Computed values

formula & case & functional & remark & segregation energy from the same sort of site in bulk RuAl (negative if bound) (most stable site) [eV] \\
\hline
Ru-site P in the Σ5 (310)/[001] symmetric tilt GB of RuAl with the CsCl structure & 1.18 at/nm² of solute & GGA-PBEsol & not checked against measurements & -2.33 \\